AcVO₄ (P2₁/c, no. 14) / r2SCAN / lattice thermal conductivity in its best direction at 600 K by the Boltzmann equation in r2SCAN: 1.27 W/(m K)
YAG (YAG), temperature: 600 / r2SCAN / lattice thermal conductivity in its best direction at 600 K by the Boltzmann equation in r2SCAN: 5.05 W/(m K) / mean lattice thermal conductivity with one isotope of each element at 600 K by the Boltzmann equation in r2SCAN: 5.07 W/(m K) / share of the heat-carrying phonons' scattering that is by four-phonon collisions at 600 K by the Boltzmann equation in r2SCAN: 6.0 % / free path beyond which half of the heat is carried at 600 K by the Boltzmann equation in r2SCAN: 66.9 nm / lattice thermal conductivity along a at 600 K by the Boltzmann equation in r2SCAN: 5.05 W/(m K) / lattice thermal conductivity along b at 600 K by the Boltzmann equation in r2SCAN: 5.05 W/(m K)